Simulation summary

In4Ga2NPSb4 (space group Pmm2, No. 25) | HSE06 hybrid DFT | theoretical band gap 0.0 eV
ZrNb2Mn (space group Immm, No. 71) | DFT-LDA | density of states within about 0.2 eV of the Fermi level 0.772 states/eV per atom | mean Fermi velocity 4.243 10⁵ m/s